PBEsol run on barium manganese tungstate [I4/mmm], sulfur atom occupying an oxygen lattice site, substitution level 1/18 (remark: not the ground state) finished: lattice constant a = 5.913 Å, lattice constant c = 8.095 Å, mean distance from the doped site to its 2 nearest neighbours = 2.349 Å, change in volume per atom = 5.556 %
HSE06 run on InAl3GaSb5 [Cm] (remark: doubtful) finished: mean electron mass = 0.16 m_e
MS1 run on MgZnO2 [P63mc], neutral O vacancy (next to 1 Mg and 3 Zn), 32-atom cell, from the pure elements (remark: doubtful: it includes the strain energy of another functional's geometry) finished: defect formation energy = 4.38 eV
r2SCAN run on MgLa2HfO6 [R-3] finished: energy of formation = -3.62 eV/atom
PBEsol run on Zr6C3N2(110) slab [C2/m], slab thickness = 14.1 Å finished: calculated band gap = 0.00 eV
WC run on MgHg2STeSe [P1] finished: calculated band gap = 0.00 eV
HSE06 run on AgCuSn [F-43m], indium atom occupying a silver lattice site, substitution level 1/8 finished: substitution energy = -0.46 eV
PBEsol run on Mn2Fe7Co [P1] finished: density of states within about 0.4 eV of the Fermi level = 1.118 states/eV per atom, spin polarisation near the Fermi level = 26.46 %, largest spin moment on one atom = 2.300 μB, energy of mixing from MnFe4 and MnCo4 in the C2/m structure = -4.633 meV/atom
MVS run on ditantalum silicide [I4/mcm], rhodium atom occupying a silicon lattice site, substitution level 1/8 finished: density of states within about 0.4 eV of the Fermi level = 0.506 states/eV per atom
r2SCAN run on Y4CSeS2 [P2/m] finished: density of states within about 0.4 eV of the Fermi level = 0.274 states/eV per atom
LDA run on Mg3ZnGe2O8 [R-3m], antimony atom occupying a germanium lattice site, substitution level 1/4 (remark: doubtful) finished: net spin moment of the cell = 0.087 μB, largest spin moment on one atom = 0.024 μB
HSE06 run on ScHf4N5 [R-3m], neutral nitrogen vacancy (site 2 of 3), relative to the pure elements, supercell of 30 atoms (remark: doubtful: it includes the strain energy of another functional's geometry) finished: defect formation energy = 3.38 eV
PBEsol run on MgHf3N [R-3m] finished: density of states within about 0.4 eV of the Fermi level = 0.508 states/eV per atom
EAM (force field) run on Ni2Cu7 [P-31m] (remark: without LO-TO splitting) finished: top optical phonon = 235 cm-1
r2SCAN run on A15 V3Pd [Pm-3n], Fe substituting for Pd, 12.5% Fe finished: density of states within about 0.4 eV of the Fermi level = 1.189 states/eV per atom
r2SCAN+D3(BJ)-ATM+SOC run on La2GaN3(001) slab [C2/c], slab thickness = 5.9 Å finished: electron affinity = 2.11 eV